Computed values

Calculations on monoclinic In3Pd2Sr4 [C2/m] with r²SCAN yield a bare conduction-electron plasma energy Ep of 2.99 eV, a minimum Drude plasma frequency over polarization directions of 2.41 eV, a position of the lowest plasmon resonance of 9.93 eV, a LSPR quality factor −ε′/ε″ (λ = 633 nm) of 0.84, a solar-weighted absorptance of an optically thick sample of 37 % and a T_vis of a 10 nm film of 43 %.
Calculations on Ba3Mn2PuO9 [P-3m1] with r2SCAN+U yield a dNN(Mn–O) of 1.95 Å, a dNN(Pu–O) of 2.16 Å and a dNN(Ba–O) of 2.76 Å.